ilmenite CoTiO<sub>3</sub> by r2SCAN+U -> u<sub>rms</sub>,∥c(Co, 298 K) 0.074 Å, u<sub>rms</sub>,⊥c(Co, 298 K) 0.067 Å, u<sub>rms</sub>,∥c(Ti, 298 K) 0.064 Å, u<sub>rms</sub>,⊥c(Ti, 298 K) 0.064 Å, u<sub>rms</sub>,∥c(O, 298 K) 0.077 Å, u<sub>rms</sub>,⊥c(O, 298 K) 0.071 Å